DFT-PBEsol run on RuCoGeSi (P21), (100) surface, 13.9 Å film finished: density of states N(E) averaged over approximately E_F ± 0.2 eV = 0.548 states/eV per atom, spin polarisation of the electronic states near the Fermi level = -10.18 %, largest local spin magnetic moment μ_spin = 0.622 Bohr magnetons